DFT results

Crystal  Symmetry  Case  Method  Remark  Result
the reaction HI* → H* + I* on Al-terminated Ni2Al3(10-11)  -  -  RPBE//rev-vdW-DF2  not checked against measurements  ΔE of reaction with adsorbates at infinite separation -2.21 eV
the aqueous cleavage of the Al-O bond of Al(OH)2(H2O)-OAl(OH)2(H2O) (a cluster model of Al2O3) by H2PO4⁻  -  3 further explicit waters, etchant at 1 mol/L, an alternative to the lowest path found, a path on which the metal first binds the new group  PBE0-D3(BJ)/SMD//B3LYP-D4  this method missed its lab check; the metal has fewer neighbors than in many solids, so may react far more easily than its film; the metal may hold too few waters; ωB97M-V's barriers on metals are below measured ones; forms with a further bridge, which can be much lower, were left out  activation free energy at 25 °C (largest rise from the reactants or any earlier minimum) 22.5 kJ/mol
Ti$_{2}$AlN  P6$_{3}$/mmc, no. 194  MAX phase, shear on the (0001) plane in the [1$\bar{1}$00] direction, all other stress components relaxed  r²SCAN  -  initial shear modulus 139 GPa
A-type lanthanum oxide  -  Si$_{La}$-Hf$_{La}$ associate, charge +2, at a 4-fold site of O, C1 but nearly Cs symmetry, atom: the defect's Si, with 4 O as neighbours  r²SCAN  -  on-site IFC along the stiffest principal axis (rest of the lattice fixed) 45.4 eV/Å²; middle eigenvalue of the on-site force-constant matrix with all other atoms held fixed 40.2 eV/Å²; on-site force constant along the softest direction (all other atoms fixed) 33.2 eV/Å²